Crystal & Symmetry & Functional & Cross-section at the first peak of the Cl K edge by the Bethe-Salpeter equation [Mb] \\
\hline
ClF3 & Pnma & the Bethe-Salpeter equation for an X-ray absorption spectrum (on r2SCAN's bands) & 0.62 \\
ClF8P & P-1 & the Bethe-Salpeter equation for an X-ray absorption spectrum (on r2SCAN's bands) & 1.11 \\
ClF6B & Amm2 & the Bethe-Salpeter equation for an X-ray absorption spectrum (on r2SCAN's bands) & 1.04 \\